Simulation summary

transition-state theory with Eckart tunneling on PBE0-D3(BJ)//ωB97X-D3(BJ) gives the reaction of Sn(CH₃)₂Cl₂ with HCl to form Sn(CH₃)Cl₃ and CH₄ in the gas phase (remark: the same calculation in ωB97M-V missed its lab check on rates) a log10 of the rate constant in cm³ molecule⁻¹ s⁻¹ (100 °C, high-pressure limit) of -27.6, a log10 of the rate constant in cm³ molecule⁻¹ s⁻¹ (200 °C, high-pressure limit) of -24.6, a log10 of the rate constant in cm³ molecule⁻¹ s⁻¹ (300 °C, high-pressure limit) of -22.6 and a log10 of the rate constant in cm³ molecule⁻¹ s⁻¹ (400 °C, high-pressure limit) of -21.2.

r²SCAN predicts that the 14 non-hydroxyl O atoms (those within 4 Å of the defect) at interstitial H (charge +1; as a hydroxyl; nearest metals Ga at 2.5 Å, In at 2.5 Å, Ga at 2.7 Å, In at 2.7 Å and Ga at 3.0 Å) in amorphous In-Ga oxide (In:Ga = 3:1) (remark: not checked against measurements; a learned potential made the glass; includes a lasting rearrangement of the glass; without the cell's charged background, about 0.2 eV higher per unit of positive charge) has a mean initial-state O 1s binding-energy shift (relative to the same atoms without the defect) of 0.04 eV.

r²SCAN gives B trapped at a vacancy of V in V2AlC (P63/mmc) (B next to 3 C) a Bader charge of B of 1.64 e and a Bader volume of B of 3.8 Å³.

CCSD(T)//ωB97X-D3(BJ) gives the gas-phase ion-pair formation e⁻ + TeMe(OtBu) → Te(OtBu)⁺ + CH3⁻ + e⁻ (remark: not checked against measurements) a thermochemical threshold energy at 0 K of 10.11 eV.

HSE06 ΔSCF on r2SCAN+rVV10 geometries gives a Cl atom (bonded to Nb; Cl-Nb 2.26 Å) of intact adsorbed NbCl5 on a-SiO₂ with OH coverage of 4.1 nm⁻² (surface coverage 0.69 nm⁻²) (remark: not checked against measurements; one small patch, and a learned potential made the glass; the surface is metastable, as it has a lower form) a core-level Cl 2p3/2 binding-energy shift (relative to Cl bonded to Nb in gaseous NbCl5, a mean over 5 such atoms) of -0.76 eV.

r2SCAN+rVV10 predicts that the band of the Mo-O stretch of O bonded to Mo and W (mixed with the W-O stretch of O bonded to Mo and W; one mode per cell) at the reacting site after the step MoO2Cl2 → MoOCl2* + O* on clean W(110) surface (lateral cell size 1.1 nm²) (remark: the product may have lower forms) has a mean length of the stretching bonds of 1.905 Å, a Cartesian force constant between the bond's two atoms (along the bond) of 12.7 eV/Å² and a share of the named motion in the band of 58 %.

r2SCAN ΔSCF gives F on O's site next to La on Zr's site in monoclinic ZrO2 (P21/c) (charge 0, on the O site with 3 Zr at 2.05 to 2.16 Å, atom: O with 2 Zr at 1.99 to 2.11 Å and 1 La at 2.25 Å, 2.3 Å from the defect) (remark: such values missed their lab check) a core-level O 1s binding-energy shift (relative to the same site in the perfect crystal) of -0.31 eV, a core-level O 1s binding-energy shift (relative to the mean over O's sites in the perfect crystal) of -0.53 eV, an initial-state part of the O 1s shift (relative to the same site in the perfect crystal) of -0.34 eV and a final-state (screening) part of the O 1s shift (relative to the same site in the perfect crystal) of 0.03 eV.

r2SCAN ΔSCF on r2SCAN+rVV10 geometries gives an In atom (in C2H6In; bonded to 2 C, and to 2 O of the surface) of reacted InMe3 (split into C2H6In (on O) and CH3 (on Al)) on bare amorphous Al₂O₃ substrate (surface coverage 0.90 nm⁻²) (remark: its lab check passed, but had no case like this; one small patch, and a learned potential made the glass; its calibration, in a metal, may not carry over; other products may be lower) a core-level In 3d5/2 binding energy (from the vacuum level of the adsorbate-free surface, calibrated to one measured line) of 450.45 eV.

GGA-PBEsol predicts that In interstitial migration in zircon-type hafnium orthosilicate (path: the lowest for long-range travel along one line, charge +1) (remark: not checked against measurements) has a migration barrier of 0.10 eV.

transition-state theory on r2SCAN+rVV10 gives one triplet O2 molecule in non-crystalline Y₂O₃ (at the bottleneck of one simulation cell, centered 1.78 Å from the nearest atom of the unperturbed glass, shortest guest–host contact O···O 2.12 Å) (remark: not checked against measurements; a learned potential made the glass; bonds of the glass change; the search can miss sites where the gas takes an electron or reacts; for the intact gas, which may also react with the glass; the gas reacts beyond the saddle; the gas is partly an ion, which semilocal DFT favours; some of the gas's spin passes to the glass; a lower path may be missing; the top is approximate, as no saddle converged; uncertain by an order of magnitude or more; a real film may be far more permeable) a log10 of the permeability in mol/(m s Pa) (that cell's, dilute gas, 25 °C) of -65.6, a log10 of the permeability in mol/(m s Pa) (that cell's, dilute gas, 200 °C) of -47.2 and a log10 of the permeability in mol/(m s Pa) (that cell's, dilute gas, 400 °C) of -37.8.

HISS gives an O vacancy with 2 N in place of 2 O beside it near the interface of orthorhombic Hf0.5Zr0.5O2(100) on amorphous SiO2 (offset 0.3 Å from interface no. 1 toward the interior of the orthorhombic Hf₀.₅Zr₀.₅O₂) (remark: one site in one model; the defect moves or rebonds away from this site; includes a wider rearrangement of the stack; not checked against measurements) a passivation reaction energy (negative if exothermic) exchanging atoms with N2 molecules and O2 molecules (Fermi level at mid-gap of orthorhombic Hf0.5Zr0.5O2) of 6.45 eV.

GGA-PBEsol gives the band of the antisymmetric Al-C stretch of CH2 bonded to Al and C (mixed with the bend of OH bonded to Al and Hf; one mode per cell) at the reacting site after the step O-H* + AlEt3 → O-AlEt2* + C2H6 on hydroxylated monoclinic HfO2(-111), with 2.3 terminal OH and 2.3 bridging OH per nm² (1.3 nm² cell) (remark: the product may have lower forms) a mean length of the stretching bonds of 1.990 Å.

r²SCAN predicts that As-site O at the 30° Al-core Shockley partial in aluminium arsenide (F4̄3m, no. 216) (Burgers vector 1/6⟨112⟩, line along ⟨110⟩, glide plane (111), core structure: glide set, with its core atoms paired along the line, one defect per 16.1 Å of line) has a distance from O to its nearest atom (in the bulk, charge +1) of 1.93 Å and a Löwdin charge of O (in the bulk, charge +1) of -0.80 e.

rev-vdW-DF2//r2SCAN+rVV10 predicts that the reaction GeH4(g) → GeH3* + H* (dissociative adsorption) at the two atoms of one dimer (bare Si and bare Si) on otherwise H-covered 3C-SiC(001)-2×1 (1.52 nm² cell) (remark: r2SCAN+rVV10 missed its lab check on barriers) has an activation barrier (from the adsorbed state) of 0.19 eV, a transition-state energy (relative to the separated reactants) of -0.26 eV, a reverse barrier of 2.66 eV and an overall barrier (largest rise from any state to a later one) of 0.19 eV.

r²SCAN gives Pd substituting for W in amorphous Ru₄₆W₂₈N₂₆ (mean of the per-site values) (remark: not checked against measurements; a learned potential made the glass; some hops end in hardly any well; only 2 sites gave a value; sites were chosen for an easy hop of the host's atom) a barrier to hop into a neighbouring W vacancy of 0.94 eV and an activation energy of the vacancy hop relative to W's own (barrier difference less binding) of -0.25 eV.

G0W0@ωB97X-D3(BJ)//ωB97X-D3(BJ) predicts that gaseous Se(OiPr)2 (name: diisopropoxoselenium) has a binding energy of occupied level 13 (counted from the highest, with levels of like energy grouped) of 15.7 eV, a binding energy of occupied level 14 (counted from the highest, with levels of like energy grouped) of 17.0 eV, a binding energy of occupied level 15 (counted from the highest, with levels of like energy grouped) of 19.1 eV and a binding energy of occupied level 16 (counted from the highest, with levels of like energy grouped) of 19.4 eV.

ωB97M-V//r2SCAN+rVV10 gives the reaction Al* + 3 F* + NH3(g) → Al vacancy + AlF3(NH3)(g) at a top Al atom (originally bonded to 5 F) on amorphous AlF3 (1.39 nm² cell) (remark: not checked against measurements; one site of one small amorphous model) an overall reaction energy per atom removed of 2.40 eV.

rev-vdW-DF2 gives N* on Ti(0001) (1.9 N atoms per nm², energetically preferred site) (remark: magnetic, but relaxed without spin) a height of N above the clean surface's top atoms of 0.27 Å, a distance from N to the nearest Ti of 1.96 Å and a Bader charge of N of -1.67 e.

r2SCAN ΔSCF on r2SCAN+rVV10 geometries gives an N atom (bonded to O and Co, and to 3 Mo of the surface) of intact adsorbed Co(CO)3(NO) on clean Mo(110) surface (surface coverage 0.89 nm⁻²) (remark: not checked against measurements) a core-level N 1s binding-energy shift (relative to N bonded to O and Co in gaseous Co(CO)3(NO), after adding the adsorbate-free surface's work function) of -5.00 eV, an initial-state part of the N 1s shift (relative to N bonded to O and Co in gaseous Co(CO)3(NO), after adding the adsorbate-free surface's work function) of -2.05 eV and a final-state (screening) part of the N 1s shift (relative to N bonded to O and Co in gaseous Co(CO)3(NO), after adding the adsorbate-free surface's work function) of -2.95 eV.

HSE06 on r2SCAN geometries predicts that a Ga atom (bonded to 4 O at 1.84 to 1.90 Å) in amorphous In-Ga-Zn-O (In:Ga:Zn = 1:3:6) (pristine, quenched model 8) (remark: such values missed their lab check; a learned potential made the glass) has a quadrupole coupling C_Q of ⁷¹Ga of 21.1 MHz.

HSE06 on r2SCAN geometries gives an O atom (bonded to 2 In and 1 Zn; 3.30 Å from the defect) at interstitial H (charge +1; as a hydroxyl; nearest metals In at 2.6 Å, Ga at 2.7 Å, In at 2.7 Å, In at 2.8 Å and In at 2.8 Å) in amorphous In-Ga-Zn-O (In:Ga:Zn = 3:1:1) (remark: such values missed their lab check; a learned potential made the glass) a quadrupole coupling C_Q of ¹⁷O of 6.08 MHz.

r2SCAN+rVV10 predicts that the etch step (*Si)(*SiH)2Si• + XeF2(g) → (*Si)(*SiH)2SiF + XeF(g) (the dangling bond taking F from XeF2) on H-covered Si(110) with one adatom bound to each topmost Si (periodic slab with a lateral area of 1.25 nm²) (remark: not checked against measurements; other bonds change too) has a reaction energy (from the separated reactants to the separated products) of -3.26 eV, a reaction energy (from the separated reactants to the adsorbed products, before desorption) of -6.18 eV and a desorption energy of the gaseous product of 2.92 eV.

transition-state theory on r2SCAN+rVV10 gives the reaction Si-Si + H2S → Si-SH + H-Si of one molecule with one Si-Si bond in a-Si:H with C_H = 10 at.% (simulation cell: H₁₂Si₁₀₈) (one site selected for a low TS, d(Si–Si) = 2.39 Å, neighbors: 4 Si (attacked atom), 4 Si (leaving atom), angles to the bond at the leaving atom = 94°, 120°, 124°) (remark: not checked against measurements; a learned potential made the glass; other bonds change too; may be several orders of magnitude too high; no tunnelling or back reaction) a log10 of the rate constant in s⁻¹ (once the molecule is beside the bond, 25 °C) of 1.0.

HSE predicts that Zn on the B site in zincblende boron nitride (charge +1, spin 1, about C3v symmetry, nucleus: N with 3 B at 1.52 to 1.54 Å and 1 Zn at 1.83 Å, with the most spin, mean of 3 alike) has an isotropic ¹⁴N hyperfine coupling a of 6.01 MHz, an axial ¹⁴N hyperfine coupling b (A∥ = a + 2b) of 8.28 MHz, a quadrupole coupling eQVzz/h of ¹⁴N of 1.14 MHz, a field-gradient asymmetry η of 0.39, a net spin on the atom (in its Voronoi cell) of 0.301 electrons and a net s spin on the atom (in its PAW sphere) of 0.009 electrons.